Computed values

formula  case  method  remark  result
a Ga dangling bond (backed by three N) near the interface of HfO2 on GaN(0001)  0.7 Å into the GaN from interface 1, the Ga face, (0001), of GaN against HfO2, total charge 0, reaction: Ga-H + HF → Ga-F + H2  HSE06  one path at one site in one model; not checked against measurements  energy of the initial state with respect to a lone neutral passivated site and a free HF molecule 0.16 eV; energy of the activated complex (ref. charge-neutral passivated site alone and free HF) 0.75 eV; product-state energy referenced to the isolated neutral passivated defect and gaseous HF -0.31 eV; reaction energy from isolated reactants to isolated products -0.87 eV
silicon dangling bond back-bonded to three silicon atoms near the interface of Al<sub>2</sub>O<sub>3</sub> with Si(001)  0.5 Å into the Si from interface 2, the lower (001) face of Si against Al2O3, total charge 0, reaction: Si-H + HF → Si-F + H2  r²SCAN  one path at one site in one model; not checked against measurements  energy of the initial state with respect to a lone neutral passivated site and a free HF molecule -0.21 eV; energy of the activated complex (ref. charge-neutral passivated site alone and free HF) 1.09 eV; product-state energy referenced to the isolated neutral passivated defect and gaseous HF -0.75 eV; reaction energy from isolated reactants to isolated products -1.07 eV
SiO2 on Si(001)  Si dangling bond (backed by three Si, a centre of the Pb family) near the interface, 0.9 Å into the Si from interface 1, total charge 0, reaction: Si-H + HF → Si-F + H2  HSE06  one path at one site in one model; not checked against measurements  energy of the initial state with respect to a lone neutral passivated site and a free HF molecule 0.15 eV; energy of the activated complex (ref. charge-neutral passivated site alone and free HF) 1.64 eV; product-state energy referenced to the isolated neutral passivated defect and gaseous HF -0.59 eV; reaction energy from isolated reactants to isolated products -0.76 eV
threefold-coordinated Si with back bonds to one Ge, one O and one Si near the interface of HfO<sub>2</sub>/SiO<sub>2</sub> on Si-strained Si<sub>0.5</sub>Ge<sub>0.5</sub>(001)  0.4 Å into the Si0.5Ge0.5 from interface 4, the lower (001) face of Si0.5Ge0.5 against SiO2, total charge 0, reaction: Si-H + HF → Si-F + H2  r²SCAN+rVV10  one path at one site in one model; not checked against measurements  energy of the initial state with respect to a lone neutral passivated site and a free HF molecule -0.73 eV; energy of the activated complex (ref. charge-neutral passivated site alone and free HF) 0.88 eV; product-state energy referenced to the isolated neutral passivated defect and gaseous HF -1.71 eV; reaction energy from isolated reactants to isolated products -1.41 eV
a Si dangling bond (backed by three O) near the interface of SiO2 on Si0.5Ge0.5(001) strained to Si  3.6 Å into the amorphous SiO2 from interface 2, total charge 0, reaction: Si-H + HF → Si-F + H2  HSE06  one path at one site in one model; the reactants have a lower arrangement; not checked against measurements  energy of the initial state with respect to a lone neutral passivated site and a free HF molecule 0.23 eV
near-interface Ge dangling bond with two O and one Ge back-bonds at GeO<sub>2</sub> on Ge(001) (model 2)  1.1 Å into the amorphous GeO2 from interface 1, total charge 0, reaction: Ge-H + HF → Ge-F + H2  r²SCAN  one path at one site in one model; not checked against measurements  energy of the initial state with respect to a lone neutral passivated site and a free HF molecule -0.30 eV; energy of the activated complex (ref. charge-neutral passivated site alone and free HF) 1.27 eV; product-state energy referenced to the isolated neutral passivated defect and gaseous HF 0.02 eV; reaction energy from isolated reactants to isolated products -0.54 eV